Simulation summary

DFT (PBEsol) predicts that tetragonal rhodium cobalt germanide (Rh₂CoGe) (I4/mmm, tetragonal) (constrained to the Rh₂CoSn lattice) has an electronic DOS in a window of about ±0.2 eV centered on the Fermi energy of 1.143 states/eV per atom, a mean magnitude of the group velocity on the Fermi surface of 2.451 10⁵ m/s, a spin polarization near the Fermi level of -52.22 %, a maximum spin magnetic moment on a single atom of 1.786 Bohr magnetons, a MCA energy (positive for easy-axis anisotropy) of -0.168 meV/atom and a magneto-crystalline anisotropy energy (MAE) per volume (positive values favour an easy axis) of -1.893 MJ/m³.